DFT results

| Crystal | Space group | Functional | Result |
|---|---|---|---|
| V7Te10 | P-1 | r2SCAN+rVV10 | formation energy from the elements -0.57 eV per atom |
| LaTiN2 | P4/nmm | DFT-r2SCAN | density 6.21 g cm⁻³; energy above the convex hull of competing phases 56 meV/atom; cohesive energy (E_coh) 6.23 eV per atom; N(E_F) 0.33 per eV per atom |